Simulation summary

When an O dangling bond (backed by two Hf) with added H near the interface of amorphous HfO2 on monolayer WSe2 (1.0 Å into the amorphous HfO2 from interface 2) is calculated with r²SCAN+rVV10 (remark: one site in one model; shallow levels aren't counted; a lower structure may be missing), the equilibrium defect charge for any Fermi-level position within the band gap of monolayer WSe₂ is 0.00 e.